monoclinic BaH$_{2}$Sn$_{2}$O$_{4}$ (P2$_{1}$/m, #11), La$_\text{Ba}$ defect, sublattice concentration 1/4 by DFT-r2SCAN -> calculated largest energy gap near the Fermi level 1.752 eV, calculated electronic gap between occupied and empty levels 0.000 eV
cubic Ag$_{6}$SbAsO$_{8}$ (P23, #195) by DFT-r2SCAN -> cell volume per atom 15 A^3/atom